First-principles data

MgZr2Au3, (101) film, about 12 Å thick ({301} on the underlying tetragonal axes), with Hg for the outermost Au
functional: BLYP
electronic DOS in a window of about ±0.2 eV centered on the Fermi energy: 0.819 states/eV per atom

F2 Mg1, slab model of the (110) surface, about 10 Å thick, with bromine in place of the outermost fluorine
functional: GW (G₀W₀@PBEsol)
theoretical E$_g$: 4.46 eV

tetragonal Ag2 Au9 Pd1 (P4/mmm), Pt$_\text{Au}$ defect (site 3 of 4), 1-in-36 replacement
functional: LDA
electronic DOS in a window of about ±0.4 eV centered on the Fermi energy: 0.301 states/eV per atom

MnCo4Ni4 (I4/mmm), (100) surface, 14.8 Å film
functional: HSE12
magnetization M: 1.72 μB/atom

monoclinic Al3 Ni7(010) (C2/m), 5.4 Å thick
functional: r2SCAN+rVV10
theoretical E$_g$: 0.00 eV

trigonal Ba1 O6 Sb2 (P$\bar{3}$1m)
functional: MACE-MPA-0 (machine-learned potential)
B$_0$: 83 GPa

IrGe4 (P3121), Pt substituting for Ir, 1 in 6
functional: r2SCAN
cell length a: 6.240 Å
lattice constant c: 7.816 Å
average distance from the dopant site to its 8 nearest neighbors: 2.607 Å
relative variation of the volume per atom: 0.374 %

MoCo2Al (Fm-3m), neutral Mo-on-Co antisite, 32-atom cell
functional: r2SCAN
electronic DOS in a window of about ±0.4 eV centered on the Fermi energy: 0.432 states/eV per atom
DOS spin polarization near E$_F$: 84.45 %
total spin magnetic moment of the cell: 20.66 Bohr magnetons
maximum local spin moment: 1.415 Bohr magnetons

A15 V$_3$Sb, In$_\text{Sb}$ defect, 1-in-8 replacement
functional: r2SCAN
electronic DOS in a window of about ±0.4 eV centered on the Fermi energy: 0.884 states/eV per atom

Pd8Si2P (P-1), neutral Si vacancy, 33-atom cell
functional: r2SCAN+SOC
electronic DOS in a window of about ±0.4 eV centered on the Fermi energy: 0.370 states/eV per atom

orthorhombic Cu1 Hf1 Pd2 (Pmmn)
functional: HSE06
electronic DOS in a window of about ±0.2 eV centered on the Fermi energy: 0.323 states/eV per atom

monoclinic Al1 C4 Ti8 (C2/m)
functional: r2SCAN
electronic DOS in a window of about ±0.4 eV centered on the Fermi energy: 0.564 states/eV per atom

monoclinic Ge5 Se2 Sn3 Te6 (Cm), I$_\text{Te}$ defect (site 1 of 6), 1-in-18 replacement
functional: PBEsol
substitution energy: 0.15 eV

orthorhombic Ga1 Mg2 Mn1 N4(010) (Pmn2$_1$), 11.4 Å thick
functional: MS1
maximum local spin moment: 1.705 Bohr magnetons

trigonal Ag1 Mn1 Se2(11$\bar{2}$0) (P$\bar{3}$m1), 7.5 Å thick
functional: r2SCAN+rVV10
electron work function: 5.36 eV

EuNiGe3 (I4mm), (100) surface, 8.6 Å film
functional: HSE06
magnetization M: 1.39 μB/atom